DFT results

Task: estimate the LAK on r2SCAN geometries result for an O atom (bonded to 2 In and 2 Zn; 3.05 Å from the defect) at interstitial H (charge -1; as a hydroxyl; nearest metals In at 2.5 Å, Zn at 2.6 Å, In at 2.6 Å, Ga at 2.8 Å and Zn at 2.8 Å) in amorphous InGaZnO4 quenched at 3 K/ps (remark: such values missed their lab check; a learned potential made the glass; it may ionize in a larger cell; metals trap two of the electrons, and in HSE06 such forms are almost never as stable as charge +1).
Answer: nuclear quadrupole coupling constant C_Q of ¹⁷O -1.53 MHz